{"compound": "PdPtCu2O4", "space_group": "P2/m", "system": "uniaxially strained by -3% along [001]", "method": "BEEF-vdW", "RI at 193 nm": 0.958, "extinction coefficient κ (λ = 193 nm)": 1.142}
{"compound": "Cu3Ag6In2", "space_group": "C2/m", "method": "PBEsol", "wavenumber of the lowest-lying optical phonon at the Brillouin zone centre (negative if imaginary) [cm-1]": 45.40}
{"compound": "AgIn3Sb3", "space_group": "I4mm", "system": "pressurized to 3 GPa", "method": "PET-MAD-S 1.6 (machine-learned potential)", "remark": "doubtful: it relaxed to a cell whose proportions differ from the given one's by over 8%", "average volume per atom [Å3/atom]": 24.1}
{"compound": "CsCl-type MnRh", "method": "MGGAC", "density of states N(E) averaged over approximately EF ± 0.2 eV [states/eV per atom]": 0.913, "mean Fermi speed [10⁵ m/s]": 4.052, "electron spin polarization in an energy window around EF [%]": 51.06, "largest local spin magnetic moment μ_spin [Bohr magnetons]": 3.856, "lab value": "MnRh (tetragonal CuAu (L1_0) type, P4/mmm): ordered moment 2.3 μB (for Mn, 77 K, neutron diffraction)"}
{"compound": "Zn3HgSe2Te2", "space_group": "Amm2", "method": "PET-OMat-S (machine-learned potential)", "enthalpy of formation [eV/atom]": -0.45}
{"compound": "InFeRh4Al2", "space_group": "P4/mmm", "method": "r2SCAN", "remark": "not the ground state", "bulk modulus B [GPa]": 202}
{"compound": "CsRb3Zn2Sn2", "space_group": "Pm", "method": "PBEsol", "average volume per atom [Å3/atom]": 39.0}
{"compound": "Pd3InSnBi", "space_group": "R3", "method": "PET-OMAD-S (machine-learned potential)", "remark": "without LO-TO splitting", "highest Γ-point phonon frequency [cm-1]": 194}